Simulation summary

HSE06 hybrid DFT run on hexagonal Sc5Sn3 (P63/mcm), cell and coordinates from the r²SCAN meta-GGA finished: average carrier speed at the Fermi level = 2.55 ×10⁵ m/s
harmonic transition-state theory on rev-vdW-DF2 run on SiCl2OC(CH3)(CHC(CH3)(O))* → acac* + SiCl2* on Ni/Si-terminated NiSi(111), acac: acetylacetonate (remark: this method missed its lab check on barriers; the surface itself rearranges) finished: log10 k_fwd (s⁻¹) at 200 °C = 2.7, log10 k_fwd (s⁻¹) at 300 °C = 4.7, log10 k_fwd (s⁻¹) at 400 °C = 6.1
HSE06 hybrid DFT run on wurtzite AlN with Ca on 12.5% of the cation sites and Hf on 12.5% of the cation sites, stress-free, one quasi-random Al36Ca6Hf6N48 cell, single domain (remark: not checked against measurements) finished: stiffness tensor element c11 = 301 GPa, stiffness tensor element c12 = 138 GPa, stiffness tensor element c13 = 117 GPa, stiffness tensor element c33 = 239 GPa, stiffness tensor element c44 = 95 GPa
HSE06 on r2SCAN geometries run on a-InGaZnO4 model prepared by cooling at 270 K/ps, O atom (bonded to 1 In, 1 Ga and 1 Zn; 3.10 Å from the defect) at interstitial H (charge -1; as H on metal; nearest metals In at 1.8 Å, Zn at 2.0 Å, Zn at 2.5 Å, Ga at 3.2 Å and Zn at 3.2 Å) (remark: such values missed their lab check; a learned potential made the glass; usually not the lowest form at this charge; includes a lasting rearrangement of the glass) finished: ¹⁷O NMR quadrupolar coupling parameter C_Q = 5.16 MHz
r2SCAN+rVV10 run on Ru(0001), with a full layer of H in fcc hollows, C atom (in C3H7O; bonded to H, O and 2 C) of reacted acetone (turned into C3H7O (with H from the slab, on Ru)), coverage 0.99 per nm² (remark: other products may be lower) finished: interatomic distance between bonded C and H atoms = 1.10 angstrom, interatomic distance between bonded C and O atoms = 1.45 angstrom, bonded C–C distance = 1.51 angstrom, height h above the top non-H atom of the adsorbate-free slab = 3.0 angstrom
r2SCAN-D4/SMD//B3LYP-D4 run on aqueous oxidation of the Si-Si bond of SiH-Si across the dimer of a nine-atom cage cut from Si(100) and capped with H (a cluster model of silicon) by HO2⁻, microsolvated by 3 additional H2O, c(etchant) = 1 mol/L, oxidation in multiple steps (remark: this method missed its lab check) finished: ΔG(separated reactants → reactant complex) at 25 °C = 22.5 kJ/mol, activation free energy from the separated reactants to the first transition state (Si–O bond formation) at 25 °C = 30.7 kJ/mol, G_rel (intermediate, scissile bond intact, 25 °C, zero at separated reactants) = 15.0 kJ/mol, Gibbs free energy of TS2 (Si–O bond formation, Si–Si and O–O bond cleavage) relative to the separated reactants at 25 °C = 12.5 kJ/mol, Gibbs energy ΔG of the post-reactive complex relative to the reactants at infinite separation (25 °C) = -478.0 kJ/mol
transition-state theory on ωB97M-V//r2SCAN+rVV10 with a CCSD(T) cluster correction run on silanol-terminated alpha-cristobalite SiO2 (101) surface, 4.9 OH nm⁻², all single silanols, etch step (*O)2Si(OH)2 + H2O(g) + H2O(g) → (*O)Si(OH)3 + *OH + H2O(g) (H2O breaking the Si-O back bond, with a second H2O as the proton's relay; once the site has reacted with 1 H2O), cell area 1.63 nm² (remark: r2SCAN+rVV10 missed its lab check on barriers; a higher saddle may lie on the way) finished: log10 of the rate coefficient in s⁻¹ for crossing the activation barrier from the adsorbed state, 25 °C = -10.5, log10 of the rate coefficient in s⁻¹ for crossing the activation barrier from the adsorbed state, 250 °C = -1.0, log10 of the rate coefficient in s⁻¹ for crossing the activation barrier from the adsorbed state, 600 °C = 4.1
DFT (PBEsol) run on TiO2 (rutile), (001) film, 50% of the mismatch with RuO2 accommodated elastically, space group P42/mnm (remark: not checked against measurements) finished: lowest zone-centre optical mode frequency (24-atom cell, LO–TO splitting neglected) = 40 cm-1, highest long-wavelength optical phonon frequency (24-atom cell, no longitudinal-transverse splitting) = 819 cm-1
LAK on r2SCAN geometries run on amorphous phase of In-Ga-Zn-O with 3:1:2 cation stoichiometry, In atom (bonded to 6 O; to 5 O without the defect; 3.85 Å from the defect) at an O vacancy holding one H (charge -1; as H on metal; the missing O was bonded to 2 In and 2 Zn; nearest metals In at 1.3 Å, In at 1.7 Å, In at 2.8 Å, Zn at 3.8 Å and Ga at 3.8 Å) (remark: such values missed their lab check, which had only other elements; a learned potential made the glass; metals trap two of the electrons, and in HSE06 such forms are almost never as stable as charge +1) finished: ¹¹⁵In nuclear quadrupole coupling constant (C_Q) = 183 MHz
RPBE//rev-vdW-DF2 run on formation of iPr-amd* and BH* from BHN(C(CH3)(NCH(CH3)2))(CH(CH3)2)* on the (0001) surface of cobalt, iPr-amd: N,N'-diisopropylacetamidinate (remark: not checked against measurements) finished: surface reaction energy ΔE, each adsorbate in its own cell = 0.99 eV
transition-state theory on rev-vdW-DF2//r2SCAN+rVV10 run on clean Cu(111), reaction BuNH2 → C4H10N* + H* (by C-H scission; BuNH2 = butylamine), lateral cell area 0.88 nm², under 10 Pa of gas (remark: this method missed its lab check on sticking probabilities) finished: activation energy for reaction out of the adsorbed state from the Arrhenius equation at 250 °C = 1.06 eV, decadic logarithm of the rate coefficient in s⁻¹ for reaction out of the adsorbed state at 250 °C = 3.2, decadic logarithm of the reaction probability per incident molecule at 250 °C = -5.6
HSE06 ΔSCF on r2SCAN+rVV10 geometries run on bare (001) surface of monoclinic HfO2, surface O atom (bonded to 4 Hf; 2.8 Å below the adsorbate-free surface's top heavy atom) beside reacted H2O (split into OH (on Hf) and H (on O)), adsorbate coverage of 0.95 per nm² (remark: its lab check passed, but had no case like this; the surface is metastable, as it has a lower form; other products may be lower) finished: binding energy Eb of the oxygen 1s level with respect to the vacuum level of the surface without adsorbates (calibrated to one measured line) = 536.31 eV, O 1s binding energy shift relative to the substrate peak = 0.26 eV
HISS run on V_O with added N near the a-Al2O3/a-InGaZnO4 interface, 5.1 Å from interface 2 on the amorphous Al2O3 side (remark: one site in one model; includes a wider rearrangement of the stack; a lower structure may be missing; not checked against measurements) finished: E_bind of N (isolated-atom reference, positive = stable against loss of the atom), same charge +2 with and without the atom = 1.37 eV, N binding energy with EF at the conduction band edge of a-InGaZnO4 (free-atom reference, positive = bound) = 3.35 eV
r2SCAN meta-GGA run on amorphous oxide of In and Ga in the atomic ratio 1:2, O atom (bonded to 3 In and 1 Ga; to 2 In and 1 Ga without the defect; 2.74 Å from the defect) at an O vacancy (charge +2; the missing O was bonded to 4 In; nearest metals In at 2.0 Å, In at 2.2 Å, In at 2.5 Å, Ga at 3.2 Å and In at 3.5 Å) (remark: not checked against measurements; a learned potential made the glass; includes a lasting rearrangement of the glass; without the cell's charged background, about 0.2 eV higher per unit of positive charge; with the core hole its sign may differ) finished: O 1s XPS binding energy shift (initial-state approximation) referenced to the mean of all O sites in the defect-free film = -0.10 eV, initial-state oxygen 1s core-electron binding energy minus that of the same atom without the defect = 0.43 eV
transition-state theory on HSE06-D3(BJ)//r2SCAN+rVV10 with a CCSD(T) cluster correction run on Si(100)-(2×1):Cl with one Cl per dimer atom, etch step (*Si)2(*SiCl)Si• + NF3(g) → (*Si)2(*SiCl)SiF + NF2(g) (the dangling bond taking F from NF3), in-plane cell area of 1.18 nm² (remark: this method missed its lab check on barriers; semilocal DFT tends to lower or remove radicals' barriers) finished: log10 of the reaction rate per free site in s⁻¹ from the gas phase at 1 Torr and 25 °C = -2.2, log10 of the reaction rate per free site in s⁻¹ from the gas phase at 1 Torr and 250 °C = 0.0, log10 of the reaction rate per free site in s⁻¹ from the gas phase at 1 Torr and 600 °C = 1.4, log₁₀[k(25 °C)/s⁻¹] for reaction from the adsorbed complex = 6.4
ωB97M-V//ωB97X-D3(BJ) run on gaseous AlMe(AsH3), name: (arsine)(methyl)aluminium finished: proportion of Al 3s character in the vertically ionised molecular orbital = 42 %, proportion of Al 3p character in the vertically ionised molecular orbital = 25 %, proportion of C 2p character in the vertically ionised molecular orbital = 20 %, share of the vertical-ionization hole orbital not accounted for by the isolated atoms' occupied shells = 4 %, r_rms (ionized orbital, vertical ionization) = 1.9 angstrom
RPBE//rev-vdW-DF2 run on CH3C(CH3)NCHC on Si-terminated NiSi2(111) (remark: the same calculation in rev-vdW-DF2 missed its lab check) finished: formation energy taking CH4(g), NH3(g) and H2(g) as reference states = 7.46 eV
LAK on r2SCAN geometries run on a-In2O3, H atom (of a hydroxyl; nearest O at 0.984 and 2.04 Å; its O has In at 2.18 Å (which has 6 O), In at 2.23 Å (5 O), In at 2.36 Å (6 O)) at interstitial H (charge +1; as a hydroxyl; nearest metals In at 2.5 Å, In at 2.6 Å, In at 2.9 Å, In at 3.1 Å and In at 3.3 Å) (remark: such values missed their lab check, which had only other elements; a learned potential made the glass; the structure isn't a minimum in HSE06) finished: ²H quadrupole coupling constant C_Q = 0.243 MHz, asymmetry parameter η of the electric field gradient tensor = 0.09
r2SCAN+rVV10 run on wurtzite cadmium sulfide (P63mc), titanium at the cadmium position finished: QTAIM charge of the Ti atom with the defect in the +2 charge state = 1.86 e, QTAIM charge of the Ti atom with the defect in the +1 charge state = 1.71 e, QTAIM charge of the Ti atom with the defect in the 0 charge state = 1.44 e
B3LYP-D4/C-PCM with no outer waters run on [B(OH)3] in aqueous solution, trigonal planar, singlet finished: largest harmonic vibrational wave number ν̃ = 3806 cm-1
r2SCAN meta-GGA run on orthorhombic ZrBi (Cmcm), structure optimized with r2SCAN, axes chosen so that c > b > a finished: a-axis ρ₀λ figure of merit in the constant-mean-free-path approximation = 31.7 ×10⁻¹⁶ Ω m², product of bulk resistivity and electron mean free path for current along b, with constant mean free path = 39.5 ×10⁻¹⁶ Ω m², (ρ₀λ)_c, constant mean free path = 25.0 ×10⁻¹⁶ Ω m², ρλ product (constant mean free path, from the direction-averaged conductivity) = 31.0 ×10⁻¹⁶ Ω m²
RPBE + Boltzmann transport with electron-phonon scattering run on CrB-type calcium monosilicide, c < a < b setting (remark: the same calculation in r2SCAN missed its lab check on Hall coefficients for a constant mean free path; so anisotropic that a polycrystal's value can lie far from the mean) finished: ordinary low-field Hall coefficient RH for B ∥ a at 295 K (negative for electrons) = -12.1 ×10⁻¹⁰ m³/C, low-field Hall coefficient R0 for H ∥ b at T = 295 K = 7.82 ×10⁻¹⁰ m³/C, 295 K low-field ordinary Hall coefficient (B along c, electrons negative, holes positive) = -0.060 ×10⁻¹⁰ m³/C, ordinary RH at 295 K (low-field limit, directional average, negative if electron-like) = -1.44 ×10⁻¹⁰ m³/C, lattice-scattering-limited Hall mobility at 295 K based on averages over directions = 4.0 cm2/V·s
HSE06 hybrid DFT run on monoclinic arsenic triselenide, carbon interstitial (remark: a lower state may be missing; this method missed its lab check) finished: (2+/0) charge transition level above the VBM = 0.44 eV, (2+/0) charge transition level below the CBM = 1.62 eV
CCSD(T)//ωB97X-D3(BJ) run on GeF⁺ + F + 2e⁻ channel in electron ionization of gaseous GeF2 (remark: not checked against measurements) finished: 0 K thermochemical limit for the reaction = 13.16 eV
PBE0-D3(BJ)//ωB97X-D3(BJ) run on the gas-phase dissociative ionization e⁻ + SiFI → SiI⁺ + F + 2 e⁻ (remark: not checked against measurements) finished: 0 K thermochemical limit for the reaction = 13.26 eV
PBE0-D3(BJ)/SMD//B3LYP-D4 run on NH3-assisted Si-O hydrolysis step in aqueous etching of SiO2 (modeled by the Si(OH)2F-OSiH3 cluster), 3 additional explicit water molecules, 1 M etchant, associative mechanism (remark: this method missed its lab check) finished: ΔG(separated reactants → reactant complex) at 25 °C = 2.3 kJ/mol, first transition-state free energy with respect to infinitely separated reactants (silicon–oxygen bond formation and hydrogen transfer, 25 °C) = 41.1 kJ/mol, Gibbs free energy change for forming the intermediate adduct from the separated reactants at 25 °C = 8.9 kJ/mol, ΔG(isolated reactants → transition state 2) for cleavage of the Si–O bond at 25 °C = 42.7 kJ/mol, Gibbs energy ΔG of the post-reactive complex relative to the reactants at infinite separation (25 °C) = 3.9 kJ/mol
r2SCAN+rVV10 run on OH on Se's site in free-standing monolayer 1T-ZrSe2 (remark: such values missed their lab check) finished: (+/-) charge transition level above the VBM = 0.69 eV, (+/-) charge transition level below the CBM = 0.16 eV, defect level ε(+1/-1) with respect to the vacuum level = -5.30 eV
ωB97M-V//ωB97X-D3(BJ) run on gaseous OsH4, name: osmium tetrahydride finished: spin multiplicity of the lowest electronic state = 1
DFT (PBEsol) run on amorphous CoSi, melt-quenched (remark: a learned potential made the glass) finished: characteristic distance from Co to its nearest Co neighbour = 2.53 angstrom, typical Co-to-nearest-Si distance = 2.23 angstrom, characteristic distance from Si to its nearest Si neighbour = 2.51 angstrom
rev-vdW-DF2//r2SCAN+rVV10 run on clean Mo(110), inhibitor layer of HCOOH (bound by HCOOH → CHO2* + ½ H2), supercell area of 1.54 nm² (remark: r2SCAN+rVV10 missed its lab check on layers' densities and losses; its electronic state is in doubt; the full layer is bonded otherwise than a lone molecule) finished: reaction energy per added molecule from 7.2 to 7.8 per nm² = 0.35 eV
LAK ΔSCF on r2SCAN geometries run on amorphous phase of In-Ga-Zn-O with 5:1:6 cation stoichiometry, O atom (neighbours Zn at 1.91 Å (which has 3 O), Ga at 2.00 Å (5 O), In at 2.20 Å (7 O), In at 2.55 Å (5 O); 2.71 Å from the defect) at an O vacancy holding one H (charge -1; as H on metal; the missing O was bonded to 3 In; nearest metals In at 1.9 Å, In at 2.2 Å, In at 2.4 Å, In at 2.5 Å and Ga at 3.6 Å) (remark: not checked against measurements; a learned potential made the glass; it may ionize in a larger cell; metals trap two of the electrons, and in HSE06 such forms are almost never as stable as charge +1; includes a lasting rearrangement of the glass; without the cell's charged background, about 0.2 eV higher per unit of positive charge) finished: oxygen 1s core-level binding energy minus its mean value in the film without defects = 0.06 eV
CCSD(T)//ωB97X-D3(BJ) run on gaseous Se(iPr), name: isopropylselenium (remark: not checked against measurements) finished: vertical ionization energy = 8.61 eV, adiabatic ionisation energy = 8.56 eV, VEA = 1.82 eV, EA (adiabatic) = 1.89 eV, VDE of the anion = 1.91 eV